First-principles data

| crystal | case | functional | remark | result |
|---|---|---|---|---|
| amorphous indium-gallium oxide (1:5 In:Ga) | Ga atom (bonded to 4 O; 3.55 Å from the defect) at interstitial H (charge +1; as a hydroxyl; nearest metals Ga at 2.3 Å, In at 2.6 Å, Ga at 2.7 Å, In at 2.9 Å and In at 2.9 Å) | r2SCAN | such values missed their lab check; a learned potential made the glass | quadrupole coupling C_Q of ⁷¹Ga 32.9 MHz; field-gradient asymmetry η 0.20 |
| monoclinic hafnium oxide | Mg_Hf–S_O complex, charge +1, spin 1/2, on the O site with 3 Hf at a mean 2.08 Å, about C1 symmetry, nucleus: O with 3 Hf at 2.07 to 2.13 Å and 1 S at 2.36 Å, 2.36 Å from the atom with the most spin | r²SCAN on HSE06 geometries | this charge is never the stable one; in a test radical the isotropic part was over 25% off the all-electron value | isotropic ¹⁷O hyperfine coupling a -17.5 MHz; axial ¹⁷O hyperfine coupling b (A∥ = a + 2b) -10.4 MHz |
| Co65Ta35 (amorphous) | melt-quenched, collinear FM starting moments, without lattice vibrations | r²SCAN + Kubo-Greenwood on PBEsol geometries | the same calculation in PBEsol missed its lab check on glasses; from only two cells; some moments ended antiparallel, which may not be the lowest order; this functional tends to overestimate metals' moments; a learned potential made the glass | residual resistivity of one spin channel alone (spin parallel to the starting moments) 320 μΩ cm; residual resistivity of one spin channel alone (spin antiparallel to the starting moments) 360 μΩ cm |
| saddle point for MoCl5 + Si(OH)(NH2)3 → Mo(OSi(NH2)3)Cl4 + HCl on the gas-phase potential energy surface | doublet path; second reactant: a molecular model of a silanol on nitride; surface modeled: silicon nitride | ωB97X-D3(BJ) | another of the model's groups binds in the highest saddle, which may lie too low | H-O Mayer bond order (breaking bond) 0.21; Mo-O Mayer bond order (forming bond) 0.65 |
| hexagonal La2O3(0001) hydroxylated to 10.0 OH/nm² | reaction O-H* + LaCp3 → O-La(C5H5)2* + CpH (first ligand exchange), periodic surface cell, 1.20 nm² | rev-vdW-DF2//r²SCAN+rVV10 | not checked against measurements | adsorption energy before reaction (negative if bound) -1.76 eV; reaction energy (from the separated reactants to the separated products) -0.80 eV; reaction energy (from the separated reactants to the separated products, at the best site found) -1.04 eV; reaction energy (from the separated reactants to the adsorbed products, before desorption) -1.33 eV; desorption energy of the gaseous product 0.53 eV |
| excess Rh atom in non-crystalline La2Si2O7 | q = 0, ensemble mean over amorphous models, lowest-energy site in each | r²SCAN+rVV10 on r²SCAN geometries | not checked against measurements; a learned potential made the glass | solution energy (against bulk Rh) 2.26 eV; solution energy (against a free Rh atom) -3.53 eV |
| tetragonal (P42/nmc) phase of HfO2 doped with Al on 12.5% of cation sites, with 3.12% of the O sites vacant for charge compensation | +2% biaxial strain relative to the polar phase's (111) plane, lowest-energy orientation for this phase, one Hf28Al4O62 SQS cell | PBEsol | the same calculation in r2SCAN+rVV10 missed its lab check; the monoclinic phase is strongly distorted; the tetragonal cell is distorted, and is tetragonal only on average | energy relative to the monoclinic film -52.1 meV per formula unit |
| bare Ir(111) surface | band of the antisymmetric Ga-C stretch of CH3 bonded to Ga (one mode per cell) at the reacting site after the step GaMe3 → GaMe2* + Me*, supercell cross-section 1.0 nm² | rev-vdW-DF2 | the product may have lower forms | mean length of the stretching bonds 2.004 Å |